[r2SCAN meta-GGA] Ca2Ru3O8 (P1), V substituting for Ru (site 2 of 3), 1 in 6: net spin moment of the cell = 5 μB, largest spin moment on one atom = 1.312 μB
[DFT (PBEsol)] MoTa6 (I4/mmm, tetragonal), Ta-site vanadium (site 2 of 3), 1-in-30 replacement: density of states within about 0.4 eV of the Fermi level = 1.172 states/eV per atom
[DFT-LDA] elemental silver (Fm-3m, cubic), (311) surface, t_film = 12.2 Å (remark: doubtful: it includes the strain energy of another functional's geometry): surface energy = 1.31 J/m2 [observed: Ag (Fm-3m): mean surface energy 1.14 J/m²]
[PET-MAD-S 1.6 (machine-learned potential)] Nb4RuRhAl6 (P-3m1): formation energy = -0.62 eV/atom
[SevenNet-0 (machine-learned potential)] C3OZr4 (Cmmm, orthorhombic): bulk modulus = 239 GPa
[r2SCAN meta-GGA] CuNi2Ti (P4/mmm, tetragonal), (110) surface, t_film = 8.6 Å: calculated band gap = 0.00 eV
[r2SCAN meta-GGA] C3V4 (Cmmm, orthorhombic), neutral C monovacancy (v_C) (site 2 of 2), 28-atom supercell, V-rich conditions: formation energy = -0.62 eV
[HSE06+D3(BJ)] CSe2TaV (P3m1, trigonal), sheet, thickness of 2 layers: density of states within about 0.2 eV of the Fermi level = 0.174 states/eV per atom
[r²SCAN+SOC] Cu5Rh (Cmmm, orthorhombic), (100) surface, t_film = 7.3 Å: calculated band gap = 0.00 eV
[HSE06 hybrid DFT] AuCu5Zn2 (Pbam), Pt substituting for Au, 1 in 4: density of states within about 0.4 eV of the Fermi level = 0.219 states/eV per atom
[DFT-LDA] ordered RbSbS0.5Se1.5 (P1, triclinic), Se-site Cl (Cl_Se) (site 2 of 3), 1-in-12 replacement (remark: doubtful: it includes the strain energy of another functional's geometry): substitution energy = -0.86 eV
[DFT-LDA] PPtS (P2_13, cubic), (001) surface, t_film = 11.6 Å: ionization potential = 5.50 eV
[HSE06 hybrid DFT] ordered BaSe0.25Te0.75 (Cmmm, orthorhombic), Se-site P (P_Se), 1-in-4 replacement (remark: doubtful: the k-mesh, or the interpolation on it, may be too coarse): calculated widest gap near the Fermi level = 1.649 eV, calculated gap between filled and empty levels = 0.000 eV
[DFT (PBEsol)] Zn2ZrGe2 (Cmcm): lowest optical phonon at the zone centre (negative if imaginary) = 70.98 cm⁻¹
[r²SCAN-L] Ni3InAl2, (110) film, about 8 Å thick (on the ordered crystal's own axes): density of states within about 0.2 eV of the Fermi level = 0.485 states/eV per atom
[HISS+SOC] C2Nb2TaV (P3m1, trigonal): calculated band gap = 0.00 eV